Simulation summary

| crystal | space group | system | theory | result |
|---|---|---|---|---|
| MoReS4 | - | sheet | r²SCAN | average DOS within approximately ±0.2 eV of the Fermi level 0.517 states/eV per atom |
| LuZrPtAu3 | Cm, No. 8 | - | r²SCAN | total DOS at the Fermi energy 0.340 states/eV per atom |